{"compound": "one HCl molecule on free-standing monolayer h-BN with a triangular nine-atom hole (six B and three N) whose 9 rim atoms each carry one H", "system": "dissociated", "method": "HSE06-D3(BJ) on r2SCAN+rVV10 geometries", "remark": "Cl comes free of the sheet; one such state, which may not be the lowest", "calculated electronic bandgap at the Gamma point (periodic sheet, 96 atoms) [eV]": 5.34}